Th diffusion along the coincidence interface of Ir(111) with bcc Ta(110), domain matching at 6:5 surface unit cells, 19.5° twist, Ta carrying strains of 0.8% and -1.3%
functional: PBEsol
remark: the same calculation in r2SCAN missed its lab check; an idealized interface; may depend on the cell's width
migration energy of the substitutional thorium–iridium vacancy complex along [-101]: 2.40 eV
migration energy of the substitutional thorium–iridium vacancy complex along [1-21]: 2.40 eV